Calculated properties

amorphous InGaZnO$_4$ cooled from the melt at 270 K/ps, Ga atom (bonded to 5 O; 3.82 Å from the defect) at interstitial H (charge -1; as H on metal; nearest metals Zn at 1.6 Å, In at 1.8 Å, Zn at 3.0 Å, Ga at 3.2 Å and In at 3.3 Å) | r2SCAN (remark: not checked against measurements; a learned potential made the glass; usually not the lowest form at this charge; includes a lasting rearrangement of the glass; without the cell's charged background, about 0.2 eV higher per unit of positive charge; with the core hole its sign may differ) | initial-state Ga 1s binding-energy shift (relative to its element's mean in the defect-free film): -0.37 eV | initial-state Ga 1s binding-energy shift (relative to the same atom without the defect): 0.10 eV